First-principles data

Q: What does LAK on r2SCAN geometries give for a Ga atom (bonded to 4 O; 2.65 Å from the defect) at interstitial H (charge +1; as a hydroxyl; nearest metals Zn at 2.4 Å, Zn at 2.4 Å, Ga at 2.7 Å, In at 2.9 Å and Zn at 3.4 Å) in InGaZnO4 in a low-density amorphous state at 4.75 g/cm³ (remark: such values missed their lab check; a learned potential made the glass)?
A: The NQCC C_Q for Ga-71 is 20.9 MHz.

Task: estimate the rev-vdW-DF2//r2SCAN+rVV10 result for the reaction SiMe3(NMe2) → SiMe3* + NMe2* (opening one of the surface's Si-O bonds; SiMe3(NMe2) = (dimethylamino)trimethylsilane) on dried amorphous SiO2 surface exposing strained Si sites (free OH density 1.4 nm⁻²) (A = 1.45 nm² per cell) (remark: not checked against measurements; one patch of a glass that a learned potential made; the slab has a lower form).
Answer: reaction energy before product desorption, relative to the separated reactants -3.23 eV

Task: estimate the PBEsol on r2SCAN+rVV10 geometries result for a freestanding (-111)-oriented monoclinic HfO2 (P21/c) thin film with a thickness of 5 cation layers (H2O coverage of 5 per 44 Å² on each side) (remark: the same calculation in r2SCAN+rVV10 missed its lab check).
Answer: E_surf (mean of both faces, relative to the crystal and free H2O at 0 K) -0.83 J m-2 and binding energy per adsorbed H2O relative to the pristine film (negative for favorable binding) -1.090 eV